Calculations on Co8RhSe8 (Fm-3m) with DFT-r2SCAN yield a V_zz at the Co nucleus of 3.17 ×10²¹ V/m², a Co-site field-gradient asymmetry parameter of 0.41, a Co quadrupolar coupling magnitude of 32.2 MHz, a position of the highest-frequency peak in the cobalt NQR spectrum of 6.78 MHz, a V_zz at the Rh nucleus of -0.65 ×10²¹ V/m² and a Rh-site field-gradient asymmetry parameter of 0.34.